Crystal  Space group  Case  Functional  Remark  Result
monoclinic HfO2  P21/c, monoclinic  S substitutional on O, O site with 3 Hf ligands, mean bond length 2.08 Å, net spin moment 1 μB when the charge is +1 and 0 μB when it is 0  HSE06  it has rearranged away from the named sites; one charge is never the lowest (negative U); such values missed their lab check  emission linewidth at 0 K for electron capture by the +1 charge state 0.61 eV
cyclic CH2CH2CH2CH2CHCH adsorbed on the Mo(110) surface  -  -  optB88-vdW//rev-vdW-DF2  the same calculation in rev-vdW-DF2 missed its lab check  adsorption energy (negative values indicate binding) -1.63 eV; formation energy relative to CH4(g) and H2(g) 3.59 eV
H-transfer step from adsorbed C2H6 to the Rh(211) surface, C2H6* → C2H5* + H*  -  -  RPBE//rev-vdW-DF2  not checked against measurements  reaction energy at infinite separation of the adsorbed species -0.07 eV
AlMe2Cl adsorbed on Cu(100), with half a layer of Cl in fourfold hollows (c(2×2))  -  coverage 0.99 per nm², intact  r2SCAN+rVV10  not checked against measurements  E(adsorbate/surface) − E(surface) − ½E([AlMe2Cl]2) 0.15 eV
HfZrO4  Pc  interstitial O, polar orthorhombic phase, Hf and Zr in alternate (001) planes, charge +1, spin 1/2, about C1 symmetry, nucleus: O with 2 Hf at 2.06 to 2.10 Å and 1 Zr at 2.19 Å, 3.4 Å from the atom with the most spin  r2SCAN on HSE06 geometries  this charge is never the stable one; in a test radical the isotropic part was over 25% off the all-electron value  isotropic ¹⁷O hyperfine constant A_iso -6.43 MHz; A_dip(¹⁷O) (A∥ = A_iso + 2A_dip) -5.24 MHz
Si2N2O  Cmc21  Al on Si's site next to interstitial H, charge 0, atom: Al with 1 O at 1.70 Å and 3 N at 1.80 to 1.96 Å, part of the defect  HSE06 ΔSCF on r2SCAN geometries  such values missed their lab check, which had only other elements  Al 2p binding energy minus that of aluminum substituting for silicon in charge state -1 1.26 eV
thermal ALD of PtSi on Si-terminated PtSi(011) (axes b < a < c) from Pt(MeCp)(CH3)3, then SiH2I2  -  doses: 10 Pa for 2 s then 100 Pa for 10 s, with 5 s purges  a mean-field microkinetic model on RPBE//rev-vdW-DF2 (worse than guessing on published processes)  this model missed its lab check; growth from the precursor alone may be false; the model has no sink for the precursor's carbon, so any that stays limits growth; saturation is unsure, as dense layers rebuild the surface; no growth of PtSi; that may be false, as this functional puts deposition too far uphill  net per-cycle Pt growth at 400 °C 0.00 atoms/nm²; net per-cycle Si growth at 400 °C 0.00 atoms/nm²
atomic F adsorbed on clean Ru(10-10)  -  coverage of 1.09 × 10¹⁴ cm⁻²  r2SCAN+rVV10  -  shortest bond from adsorbate F to surface Ru 2.11 angstrom
gaseous OsCl4⁺  -  doublet, cation of: osmium tetrachloride  ωB97X-D3(BJ)  -  distance from the osmium centre to a ligand chlorine atom 2.145 angstrom; min ∠Cl-Os-Cl 107 °; largest Cl–Os–Cl bond angle 113 °
reaction TaH2F(g) + e⁻ → TaH2⁺(g) + F(g) + 2e⁻  -  -  B2GP-PLYP-D3(BJ)//ωB97X-D3(BJ)  not checked against measurements  thermodynamic threshold energy at 0 K 14.22 eV
fluorite NiSi2(111)/NiSi2(111) interface (Si termination on both sides) with 8 × 10¹⁴ C atoms/cm²  -  from bottom to top, no twist between close-packed directions, aligned leads  RPBE  the same calculation in r2SCAN missed its lab check; an idealized interface; a lower structure may exist  work of separation along the weakest cleavage plane 1.54 J m⁻²
interstitial Cu at the Σ5 (310)[001] symmetric tilt grain boundary in diamond-cubic Si  -  q = 0, areal solute density of 1 per 0.94 nm²  DD-PBE0  not checked against measurements; its electronic state is unsure  solute binding energy at the most stable site relative to an interstitial site in bulk Si, negative if bound -0.39 eV
BaAg2  P6/mmm, hexagonal  -  RPBE + Boltzmann transport with electron-phonon scattering  the same calculation in r2SCAN missed its lab check  electrical resistivity due to phonon scattering at 295 K, current along a 12.7 uOhm cm; ρph along the c axis at 295 K 23.0 uOhm cm; phonon-limited resistivity 3/Tr(σ) at 295 K 15.0 uOhm cm; EMFP at 295 K (ρλ product / phonon-limited resistivity) 15.5 nm
the gas-phase dissociative ionization e⁻ + AsH(OMe) → As(OMe)⁺ + H + 2 e⁻  -  -  r2SCAN-D4//ωB97X-D3(BJ)  not checked against measurements  thermodynamic threshold energy at 0 K 10.91 eV
TiSi2  Fddd  F migration by the interstitial mechanism, with a the shortest axis and c the longest, in the slowest direction, along [010]  r2SCAN + harmonic transition-state theory  not checked against measurements; most of the impurity would be trapped at vacancies, so a measured diffusivity would be lower  log₁₀ D (D in m²/s) at 100 °C -14.5; log₁₀ D (D in m²/s) at 400 °C -11.1; log₁₀ D (D in m²/s) at 800 °C -9.5; Arrhenius activation energy Ea of diffusion at 400 °C 0.56 eV; log₁₀ of the diffusivity prefactor in m²/s at 400 °C -6.9
gaseous BH(OH2)⁻  -  doublet, in loosely held pieces, anion of: aquahydridoboron  ωB97X-D3(BJ)  more diffuse functions might bind the anion more  Hirshfeld charge q(B) -0.34 e; Hirshfeld spin density on B 0.75
WSi2  I4/mmm, tetragonal  C11b-type structure, compressive loading in the [100] direction, uniaxial stress state  r²SCAN  past the first instability in r2SCAN  lowest phonon frequency at 12% compressive strain (small-supercell wavevectors, translational modes excluded, negative if imaginary) -2.99 THz; lowest phonon frequency at 14% compressive strain (small-supercell wavevectors, translational modes excluded, negative if imaginary) -4.62 THz
Cl⁻ formation from gas-phase MoFCl3⁻ by neutral loss of MoFCl2  -  -  ωB97M-V//ωB97X-D3(BJ)  not checked against measurements  dissociation energy D_0 2.47 eV
intermediate in the aqueous cleavage of the Si-H bond of Si(GeH3)2F-H (a cluster model of SiGe) by HF  -  3 further explicit waters, etchant at 1 mol/L, associative path; at this point: adduct  ωB97M-V/SMD//B3LYP-D4  -  Si–H(leaving group) Wiberg bond index 0.91; intrinsic atomic orbital partial charge on the central silicon atom 0.88 e; IAO partial charge of the leaving hydrogen atom -0.17 e
t-phase Hf0.5Zr0.5O2 (P42/nmc) with 3.12% Mg (cation-site basis) and 1.56% compensating O vacancies (O-site basis)  -  lattice-matched to the polar phase's (111) plane under -2% biaxial strain, own minimum-energy orientation, cation disorder from a single Zr16Hf15MgO63 SQS  r2SCAN+rVV10  the tetragonal cell is distorted, and is tetragonal only on average  Z*(Mg), mean 2.26 e; Z*(Hf), mean 5.19 e; Z*(Zr), mean 5.32 e; Z*(O), mean -2.62 e
one oxygen atom incorporated on the iridium sublattice of IrAl at 2.3 Å below the Al/Ir-terminated (110) face  -  oxygen relaxes away from the ideal site  RPBE on rescaled rev-vdW-DF2 geometries  the same calculation in rev-vdW-DF2 missed its lab check on pure metals; metastable, as the impurity lies over 1 eV lower away from the site  incorporation energy of O in place of Ir (vs. gaseous H2O less H2 for O, crystalline Ir for the removed atom) 2.46 eV; solute segregation energy (zero at the corresponding site 4.4 Å deep, negative where this site is more stable) -0.32 eV
gaseous MoO  -  name: molybdenum monoxide  binary-encounter-Bethe (BEB) theory on Hartree-Fock orbitals with an ωB97M-V threshold  not checked against measurements; Hartree-Fock's electronic state may differ from DFT's  total electron impact ionisation cross-section at 50 eV 6.32 Å²; total electron impact ionisation cross-section at 70 eV 6.58 Å²; total electron impact ionisation cross-section at 100 eV 6.42 Å²; total electron impact ionisation cross-section at 200 eV 5.21 Å²; total electron impact ionisation cross-section at 500 eV 3.15 Å²; total electron impact ionisation cross-section at 1000 eV 1.93 Å²
SiC  P63mc, hexagonal  interstitial H at the C core of the basal 90° Shockley partial, 4H polytype, Burgers vector 1/3⟨1-100⟩, line along ⟨11-20⟩, glide plane (0001), core structure: glide set, with the double-period reconstruction, one defect per 12.3 Å of line  r²SCAN  this method missed its lab check in Si  defect–dislocation binding energy at EF = EV + 0.48 eV, positive for attraction 1.32 eV; defect–dislocation binding energy at EF = EV + 2.4 eV, positive for attraction 1.82 eV
amorphous TaC  -  melt-quenched  r2SCAN on PBEsol geometries  some light atoms bonded to each other; a learned potential made the glass  approximate fraction of the projected DOS at the Fermi energy on Ta atoms 86 %; approximate fraction of the projected DOS at the Fermi energy on C atoms 14 %
I2 adsorbed on Si-terminated NbSi2(10-12)  -  -  detailed balance with unit sticking on RPBE//rev-vdW-DF2  the same calculation in rev-vdW-DF2 missed its lab check on binding energies; some starts fell apart, so it may be short-lived  log10 of the desorption rate constant in s⁻¹ at 200 °C 12.8; log10 of the desorption rate constant in s⁻¹ at 300 °C 13.2; log10 of the desorption rate constant in s⁻¹ at 400 °C 13.4
amorphous SiO2 surface bearing 4.1 OH groups per nm²  -  HfI4 adsorbed on a full inhibitor layer of butylphosphonic acid (bound by BuPO3H2 + OH* → PC4H10O3* + H2O; 3.4 per nm²), supercell area of 1.45 nm²  transition-state theory on r2SCAN+rVV10  not checked against measurements; one patch of a glass that a learned potential made; the slab has a lower form; with estimated vibrations  Arrhenius activation energy of molecular desorption at 250 °C 1.67 eV; base-10 logarithm of the Arrhenius A factor for non-dissociative desorption in s⁻¹ at 250 °C 17.9; lg(k_des/s⁻¹), molecular desorption, T = 150 °C -2.0; lg(k_des/s⁻¹), molecular desorption, T = 250 °C 1.8; lg(k_des/s⁻¹), molecular desorption, T = 350 °C 4.4
the gas-phase dissociative electron attachment e⁻ + Ge(O)H2 → Ge(O)H + H⁻  -  -  PBE0-D3(BJ)//ωB97X-D3(BJ)  not checked against measurements  thermodynamic threshold energy at 0 K 2.19 eV
m-ZrO2  -  Sb substitutional on Zr, q = +1  r²SCAN  -  Sb self-force constant along the softest principal axis 26.0 eV/Å²; on-site force constant of Sb along the intermediate principal axis 33.8 eV/Å²; maximum principal value of the onsite force-constant tensor Φii of the antimony atom 34.5 eV/Å²
interstitial hydrogen in an a-Ta2O5 stack contacted on both sides by TiN(001) electrodes, with an O excess of 5.2 nm⁻²  -  z = 10.4 Å from the electrode's outer plane, interface 2, within a-Ta2O5, 8.6×10¹³ cm⁻²  r²SCAN  one site in one model; includes a wider rearrangement of the stack; only one void was searched; not checked against measurements  defect formation energy at the electrode Fermi level, referenced to H2 molecules -0.11 eV
aqueous SiCl3-Cl + H2O reaction (Si–Cl cleavage assisted by HF)  -  extra explicit H2O: 3, etchant: 1 M, path: second alternative to the lowest found, mechanism: associative  ωB97M-V/SMD//B3LYP-D4  this method missed its lab check  activation free energy at 25 °C (largest rise from the reactants or any earlier minimum) 58.8 kJ mol⁻¹
zinc-blende InAs  -  Sr substitutional on In  DD-RSH-CAM  this method missed its lab check on levels  zero-phonon line for hole capture in charge state -1 0.29 eV
gaseous Zr(OEt)2  -  name: diethoxozirconium  ωB97M-V//ωB97X-D3(BJ)  not checked against measurements  vertical detachment energy (VDE) of the anion 0.80 eV